Computed values

Compound & Space group & System & Method & Remark & Result \\
\hline
Sc5Ir3 & P63/mcm & neutral Sc vacancy (8-fold site), 32-atom cell, Ir-rich & TM & doubtful: it includes the strain energy of another functional's geometry & formation energy 1.2 eV \\
Ni2YbSi2 & Fmmm, no. 69 & - & HSEsol & - & N(E) within ~0.4 eV of EF 0.521 states/eV per atom \\
Ba2GeSe4 & P21/m & Fe substituting for Ge, 1 in 4 & BLYP & doubtful: it includes the strain energy of another functional's geometry & energy of substitution 0.2 eV \\
AuV(010) slab & P2_1/m, no. 11 & 8.2 Å film & DFT (PBEsol) & - & calculated band gap Eg 0.0 eV \\